DFT results

Ga33O47 (space group Pm), temperature: 800
functional: PET-MAD, by classical dynamics
mean linear thermal expansion from 300 K to 800 K in dynamics under a universal potential: 8.8 10⁻⁶/K